Computed values

| formula | symmetry | functional | density [g/cm³] | energy above competing phases [meV/atom] | cohesive energy [eV/atom] | states at Fermi level [per eV per atom] |
|---|---|---|---|---|---|---|
| hexagonal Ti4SiAs3 | P-6m2 | DFT (r2SCAN) | 5.36 | 94 | 4.90 | 0.56 |